At the PET-MAD-S 1.6 (machine-learned potential) level, a neutral Al-on-In antisite in indium gallium aluminum nitride InGaAl2N4 [P-42m] (32-atom cell, from the pure elements) shows a formation enthalpy of -3.29 eV.
At the TPSS level, the (110) surface of rutile zinc fluoride [P4_2/mnm] (10.2 Å film) shows a valence band maximum below the vacuum level of 8.03 eV.
According to DFT (PBE), Ca6N2SbAs [Fm-3m] has a direction-averaged hole mass mh (harmonic mean) of 0.186 m_e, a Voigt–Reuss–Hill shear modulus of 50.46 GPa, an isotropic Young's modulus in the Voigt–Reuss–Hill (VRH) scheme of 117.8 GPa, a largest normal-mode wavenumber at the simulation cell's Brillouin-zone center of 429.5 cm⁻¹ and a ΔE_mix vs. Pm-3m Ca3NSb and Pm-3m Ca3NAs of 4.586 meV atom⁻¹.
According to PET-MAD-S 1.6 (machine-learned potential), the thorium ruthenium boride ThRu2B2 [Fddd] has a mean atomic volume of 14.7 Å^3/atom.
According to PBEsol+D3(BJ), the (11-20) surface of InAlPSb [R3m] (10.7 Å film) has a conduction band minimum below the vacuum level of 4.11 eV.
At the MACE-MPA-0 (machine-learned potential) level, Ga3AsP2O12 [C2] shows a bulk modulus K of 30 GPa.
At the DFT (PBE) level, the (100) surface of tetragonal zirconia (5.4 Å film) shows an E_surf of 1.57 J m⁻². In the lab, ZrO2 (tetragonal, P42/nmc) shows a mean surface energy of 0.9 J/m² (powder, nanostructure, surface enthalpy, nanocrystalline, area from XRD crystallite size, oxide melt solution calorimetry).
At the DFT (PBE) level, the (001) surface of WMo2Si6 [C222] (13.2 Å film) shows an average nearest-neighbor distance of 2.524 Å, a slab thickness between the outermost nuclei of 11.13 Å and a smallest interatomic separation of 2.445 Å.
According to DFT (PBEsol), the barium bismuth tantalum oxide Ba2BiTaO6 [C2/m] has a mean atomic volume of 15.5 Å^3/atom.
According to DFT (r2SCAN), the (001) surface of WMo intermetallic [Imma] (17.8 Å film) has an average nearest-neighbor distance of 2.701 Å, a slab thickness between the outermost nuclei of 15.59 Å and a smallest interatomic separation of 2.636 Å.
According to HSE06@PBE, a 2D sheet of platinum disulfide has a valence band maximum below the vacuum level of 6.95 eV.
At the DFT (PBEsol) level, Ag4Br3Cl [Pm-3m] (remark: doubtful: it includes the strain energy of another functional's geometry) shows a ΔE_mix vs. Fm-3m AgCl and Fm-3m AgBr of 4.157 meV atom⁻¹.